Computed values

## In4Hf2SiO12 (No. 1)
SCAN results
theoretical band gap: 3.0 eV

## Na2GaH5 (No. 123)
DFT-PBEsol results
E_form: 0.0 eV/atom

## B1 CdTe, +0.75% biaxial strain in the (110) plane
MS-B86bl results
mean density of states in a window of roughly ±0.2 eV centred on EF: 0.466 states/eV per atom
⟨vF⟩: 5.518 10⁵ m/s
E(ε) − E(0): 0.516 meV atom⁻¹
average in-plane normal stress (+ tensile, − compressive): 0.539 GPa

## Cr2PtB2 (No. 71)
DFT-r2SCAN results
remark: not the ground state; doubtful
E_form: -0.1 eV/atom

## Fe5Ge (P4/mmm)
PET-OMat-S (machine-learned potential) results
shear modulus (VRH average): 60.23 GPa
Young's modulus E in the Hill approximation: 157.1 GPa
elastic stiffness c11: 163.7 GPa
elastic stiffness c12: 97.69 GPa
elastic stiffness c13: 119.4 GPa
elastic stiffness c33: 233.8 GPa

## Cr2Ga (No. 140)
WC results
optical reflectivity at a wavelength of 589 nm: 61.03 %
refractive index at a wavelength of 589 nm: 4.027
absorption index k at 589 nm: 4.008
refractive index at a wavelength of 193 nm: 2.171
absorption index k at 193 nm: 2.241

## BeHgZn2S4 (No. 160)
CAM-B3LYP results
theoretical direct band gap: 5.279 eV

## PdNi5 (No. 12), spins alternating (010) planes
DFT-PBEsol results
volume per atom: 11 Å3/atom